compound  symmetry  case  theory  mean distance to the closest neighbouring atom [Å]  average distance from the Ga site to its 4 nearest neighbors [Å]
cubic gallium orthovanadate  F-43m, no. 216  at the lattice parameters of AlVO4  HSE06 hybrid DFT  1.678  1.771